First-principles data

compound & space group & system & expt. & functional & remark & heat of formation [eV atom⁻¹] \\
\hline
SnNbS4 & C2/m & - & - & PBE+D3(BJ) & - & -0.76 \\
ordered Mg0.5Cd0.5S0.5Se0.5 & P3m1 & - & - & r2SCAN & doubtful: it includes the strain energy of another functional's geometry & -1.16 \\
ordered Au2PbAsP0.5Sb0.5 & Cm & - & - & PBE & - & 0.12 \\
ordered Sn0.5Ge0.5Se0.5Te0.5 & Pm & two-dimensional (2D) nanosheet, 1-layer slab & - & rev-vdW-DF2 & - & -0.17 \\
SnZrS2Se2 & Cm & two-dimensional (2D) nanosheet, 1-layer slab & - & rev-vdW-DF2 & doubtful: it includes the strain energy of another functional's geometry & -0.85 \\
Cu3Au-type Ir3Zr & - & - & - & rev-vdW-DF2 & doubtful: it includes the strain energy of another functional's geometry & -0.76 \\
delta′-NbN & P6_3/mmc & - & NbN (hexagonal): formation enthalpy = -55.9 kcal/mol (298 K) & PBE & - & -1.11 \\
ordered YSc2.5In0.5N4 & C222 & - & - & SevenNet-0 (machine-learned potential) & - & -1.60 \\